We ran PBEsol on TaIr2 [No. 65] (-1.5% uniaxial strain along [100]) and found that its volume is 15.0 Å³ per atom.

When SnGe2SSe2 [Imm2] is calculated with HSE06, the calculated smallest direct gap is 0.178 eV.

We ran PBEsol+U on RbAg2AuSe2 [No. 12] and found that its calculated band gap is 1.62 eV.

When NbSn3SSe7 [No. 156] is calculated with HSE06+D3(BJ), the formation energy is -0.54 eV per atom.

We ran PBEsol on Ga4B3As7 [No. 146] and found that its mean electron effective mass is 0.31 electron masses.

When Cu3IrIn8 [No. 221] is calculated with HSE06, the volume is 21.3 Å³ per atom.

We ran r²SCAN on Pb3Cd2Se5 [No. 166] (+1% uniaxial strain along [11-20]) and found that its mean electron effective mass is 0.19 electron masses.

We ran r2SCAN+D3(BJ) on SiF4 (silicon tetrafluoride) [No. 15] (remark: doubtful) and found that its hole mass (harmonic mean over directions) is 6.794 m_e.

We ran r2SCAN+D3(BJ) on ZrTi2SnTe8 [P2] and found that its volume is 29.8 Å³ per atom.

When Ti2Cu3Al [No. 65] is calculated with PBEsol+SOC, the density of states within about 0.2 eV of the Fermi level is 0.787 states/eV per atom, the largest spin moment on one atom is 0.458 μB and the largest orbital moment on one atom, in size is 0.003 μB.

We ran rev-vdW-DF2 on MoMnIrGe [No. 216] (remark: doubtful) and found that its net magnetic moment is 0.53 μB per atom.

We ran HSE06 on Sc4IrCu3 [I4/mmm] (I4/mmm order with 42% unlike pairs) (remark: doubtful: it includes the strain energy of another functional's geometry) and found that its energy relative to the P4/mmm order is -12.17 meV/atom.

We ran vdW-DF2 on Sc2FeAl4Ge2 [No. 139] (remark: doubtful: it includes the strain energy of another functional's geometry) and found that its formation energy is -0.46 eV per atom.

We ran MS-PBEl on HfPt2S6 [No. 12] (remark: doubtful: it includes the strain energy of another functional's geometry) and found that its formation energy is -0.67 eV per atom.

When Ti3Sn [No. 63] (-1.5% biaxial strain in the (001) plane) is calculated with r²SCAN, the volume is 17.4 Å³ per atom.

We ran B1WC on Ba3ZnSe4 [No. 167] (-0.8% uniaxial strain along [0001]) and found that its calculated smallest direct gap is 2.841 eV and its median energy of the optical transitions is 6.597 eV.